Calculated properties

ITl [Cmcm, no. 63] by DFT (PBE) → calculated Eg^dir 2.153 eV [experimental value: band gap 2.79 eV]
Al2PSb [R-3m, no. 166] by PET-OMat-S (machine-learned potential) → V/N 19.8 A^3/atom